Computed values

Within r2SCAN, CsCl-type CoFe (remark: doubtful: the average over energy may be far from the value at the Fermi level itself, and can even change the other way) is found to have a density of states N(E) averaged over approximately EF ± 0.4 eV of 0.366 states/eV per atom and a spin polarisation in the vicinity of the Fermi level of -28.00 %.
Within Stillinger-Weber (force field), Cd2Zn2SeS3 in Fmm2 is found to have a bulk modulus K of 69 GPa.
Within PBE, a neutral oxygen monovacancy (site 2 of 2) in WO3 in P4/mmm (W-rich chemical potentials, 32 atoms per supercell, biaxial ε∥ = -1% in (001)) (remark: doubtful: it includes the strain energy of another functional's geometry) is found to have a formation energy of -0.30 eV.
Within PBEsol, the Mg2Cd3Te5 (11-20) surface in R3m (6.9 Å slab) is found to have an ionization potential (IP) of 5.43 eV.
In2PAs in R3m was studied in r2SCANh, where its calculated largest eigenvalue gap in the neighborhood of the Fermi level equals 0.833 eV and its calculated occupied-unoccupied gap equals 0.833 eV.
ZnInGaTe4 in I-4 was studied in PET-OMAD-S (machine-learned potential), where its cell volume per atom equals 31.0 Å³/atom.
Within HSE06@PBE, SiGe2N4 in Imma is found to have a calculated bandgap energy of 3.45 eV.
Within PBEsol, a neutral indium monovacancy in calcite-type InBO3 (relative to the pure elements, supercell of 40 atoms) is found to have a formation energy of 9.61 eV.
A sheet of NbSSe in R3m (2L) was studied in LDA (remark: doubtful), where its WF equals 6.12 eV.
A neutral nickel monovacancy in Co3NiSi4 in R3 (32 atoms/cell) was studied in PBEsol, where its mean outward relaxation of the nearest neighbours around the defect equals -0.043 angstrom and its maximum host-atom displacement equals 0.099 angstrom.
A (001) film of NaTl (about 8 Å thick, with Rb for the outermost Na) was studied in revPBE+D3(BJ), where its density of states N(E) averaged over approximately EF ± 0.2 eV equals 0.695 states/eV per atom.
L12 FePd3 in Pm-3m was studied in r2SCAN, where its density of states N(E) averaged over approximately EF ± 0.2 eV equals 0.625 states/eV per atom, its average Fermi velocity equals 3.837 10⁵ m/s, its spin polarisation in the vicinity of the Fermi level equals -48.92 % and its maximum local spin moment equals 3.520 μB. In the lab, FePd3 (Pm-3m) shows an ordered moment of 3 μB (Cu3Au (L1_2) type, ordered, for Fe, extrapolated to 0 K, neutron diffraction and magnetization).